Simulation summary

PBEsol gives cubic CrCd₃ (space group Pm3̄m) (remark: not the ground state) a V/N of 19 Å³/atom. PBEsol predicts that hexagonal W₂Mn₃Au (space group P6₃/mmc) has a V/N of 13 Å³/atom. r2SCAN predicts that monoclinic LaCoNiGa₅ (space group C2/c) has a V/N of 17 Å³/atom. r2SCAN predicts that tetragonal La₂Ni₃ZnSb₄ (space group P4̄m2) has a V/N of 21 Å³/atom.